Calculated properties

HfSn2S5Se (space group P3m1)
functional: PBE+D3(BJ)
hole mass (harmonic mean over directions): 0.527 m_e